First-principles data

Rb2PbTe2 (space group Pnma) by r2SCAN+rVV10 → magnetization M 0.00 μB/atom
NaLiTe (space group No. 62) by r2SCAN → magnetization M 0.00 μB/atom
NaBaSrPt (space group No. 156) by r2SCAN+rVV10 → magnetization M 0.00 μB/atom
La2NCl3 (space group No. 72) by r2SCAN → magnetization M 0.00 μB/atom
ZrAu2Zn (space group Fm-3m) by r2SCAN → magnetization M 0.00 μB/atom
ThOS (thorium oxysulfide) (space group No. 129) by r2SCAN+D4 → magnetization M 0.00 μB/atom
LiNO3 (lithium nitrate) (space group No. 167) by rev-vdW-DF2 → magnetization M 0.00 μB/atom
Ti16N15 (space group No. 123) by r2SCAN → magnetization M 0.00 μB/atom
Ba3P2 (barium phosphide) (space group No. 62) by r2SCAN+rVV10 → magnetization M 0.00 μB/atom
Eu2PaO4Cl (space group No. 123) by r2SCAN (remark: the magnetic order is undecided) → magnetization M 1.75 μB/atom
schafarzikite-type zinc antimonite by r2SCAN → magnetization M 0.00 μB/atom
Ba3Sm4O9 (space group R3) by r2SCAN (remark: 4f moments left out) → magnetization M 0.00 μB/atom